Calculated properties

## Be1 Cd1 P4 Si2 [I$\bar{4}$], at 8 GPa
PBEsol results
atomic volume: 17.3 Å³/atom